Within PBE0-D3(BJ) on r2SCAN+rVV10 geometries, the reaction Si-O + HCl → Si-Cl + H-O of one molecule with one Si-O bond in ordinary-density a-SiO2 constructed with a bond-switching algorithm (one bond selected for low E_TS, r = 1.62 Å, CN(attacked Si) = 4 O, CN(leaving O) = 2 Si, θ(Si–O–Si) = 122°) (remark: the glass is a bond-switching model) is found to have a calculated E_g(Γ) before the molecule arrives of 8.31 eV and a calculated zone-center band gap of the supercell with the intact molecule next to the reaction site of 7.78 eV.
An O atom (bonded to 2 In, 1 Ga and 1 Zn at 1.80 to 2.23 Å) in In-Ga-Zn oxide (amorphous, 3:1:1 metal atomic ratio) (undefected host, quenched structure no. 7) was studied in HSE06 on r2SCAN geometries (remark: such values missed their lab check; a learned potential made the glass), where its C_Q (e²qQ/h) of ¹⁷O equals -3.62 MHz.